Simulation summary

| crystal | space group | system | functional | energy relative to the diamond structure [meV/atom] |
|---|---|---|---|---|
| 2H-Ge | - | starting from the lonsdaleite prototype | GFN1-xTB (tight binding) | 8.27 |
| rhombohedral graphite (C) | R3̄m | - | RPA@r2SCAN | 15.88 |